First-principles data

r2SCAN+rVV10 gives the etch step (*O)SiF3 + CF4(g) → *OCF3 + SiF4(g) (CF4 breaking the last Si-O back bond; once the site has reacted with 2 HF) on a-SiO2 (4.1 OH/nm²) (Si center with bond distances of 1.56, 1.57 and 1.57 Å to F and 1.60 Å to O before reaction, 1.60 Å bond cleaved, 1.45 nm² simulation cell) (remark: not checked against measurements; a better way to the gas may need less; one patch of a glass that a learned potential made; one site of one small amorphous model; the surface is metastable, as it has a lower form) a desorption energy of the gaseous product of 0.35 eV.

PBEsol on r2SCAN geometries gives slip by 1/2[1-10] on (111) in PbS (space group Fm-3m) (remark: not checked against measurements; the crystal is soft or unstable, so it depends on the cell's height) a unstable stacking fault energy (relaxed only along the normal) of 619 mJ/m².

ωB97X-D3(BJ) gives gaseous CdF2⁻ (doublet, anion of: cadmium difluoride) a Cd-F distance (center to ligand) of 2.107 Å and a F-Cd-F angle of 118 degrees.

CCSD(T)//ωB97X-D3(BJ) gives the gas-phase dissociative ionization e⁻ + HfCl(NMe2) → Hf(NMe2) + Cl⁺ + 2 e⁻ (remark: not checked against measurements; the spin-orbit correction may lower a closed shell slightly too much) a thermochemical threshold energy at 0 K of 18.18 eV.

PBE0-D3(BJ) predicts that gaseous YCl2(NMe2) has a dipole moment of 3.02 D, a HOMO energy of -6.68 eV, a calculated HOMO-LUMO gap of 4.54 eV, a zero-point energy of 217.9 kJ/mol, a standard entropy at 298 K of 410 J/(mol K) and a harmonic wavenumber of the strongest infrared band of 2976 cm-1.

DD-r2SCAN predicts that Zn on Si's site next to interstitial Ni in diamond cubic Si (space group Fd-3m) (net spin 2 μB at charge 0 and 1 μB at charge -1) (remark: the spin is unsure; such values missed their lab check) has a vertical emission energy if radiative (electron capture at charge 0) of 0.35 eV, a vertical photoionization energy (electron release from charge -1) of 0.53 eV, a vertical emission energy if radiative (hole capture at charge -1) of 0.62 eV and a vertical photoionization energy (hole release from charge 0) of 0.80 eV.

r2SCAN predicts that an O atom (bonded to 2 In and 1 Ga; 2.48 Å from the defect) at interstitial H (charge -1; as H on metal; nearest metals Ga at 1.7 Å, In at 2.0 Å, In at 2.7 Å, Ga at 3.0 Å and In at 3.6 Å) in amorphous oxide of In and Ga in the atomic ratio 1:1 (remark: not checked against measurements; a learned potential made the glass; usually not the lowest form at this charge; without the cell's charged background, about 0.2 eV higher per unit of positive charge; with the core hole its sign may differ) has an initial-state O 1s binding-energy shift (relative to its element's mean in the defect-free film) of 0.17 eV and an initial-state O 1s binding-energy shift (relative to the same atom without the defect) of 0.17 eV.

HSE06 (partly with r2SCAN force constants) + T-matrix and Boltzmann transport predicts that the point defect Ga_Ge in diamond-cubic germanium (space group #227) (N_defect = 1e20 cm^-3, charge state -1, free-carrier scattering omitted) (remark: the same calculation in r2SCAN missed its lab check on dopants that give free carriers) has a lattice thermal conductivity at 300 K (with only the defect's mass change) of 66.5 W/(m K) and a lattice thermal conductivity at 300 K (with only the defect's force-constant change) of 61.7 W/(m K).